Calculated properties

formula; symmetry; functional; result
Ag3ZnAl2; Imma; r2SCAN meta-GGA; "ε_2^inter(0.5 eV) 66; ε_2^inter(0.75 eV) 38; ε_2^inter(1 eV) 51; ε_2^inter(1.25 eV) 38; ε_2^inter(1.5 eV) 27; ε_2^inter(2 eV) 17"
TiNb₂Ge₂; P4/mbm, No. 127; r2SCAN meta-GGA; "width of the photon-energy range with hyperbolic dispersion 0.00 eV; average interband dielectric loss factor ε″ over the 800–2500 nm band 44"
Rb2Gd4Ag4S9; C2/m; r2SCAN meta-GGA; "average QTAIM charge of Rb 0.83 e; average QTAIM charge of Ag 0.32 e; average QTAIM charge of Gd 1.93 e; average QTAIM charge of S -1.19 e"
C₄H₁₃Cl₂N₅O₂; C2/c, No. 15; r2SCAN+rVV10; "stiffness coefficient c44 7.1 GPa; stiffness coefficient c55 10.8 GPa; stiffness coefficient c66 3.5 GPa; stiffness coefficient c15 -1.9 GPa; stiffness coefficient c25 7.1 GPa; stiffness coefficient c35 15.7 GPa"